DFT results

compound	symmetry	theory	E_form [eV/atom]
SnHgAsSb	R3m	optB88-vdW	0.07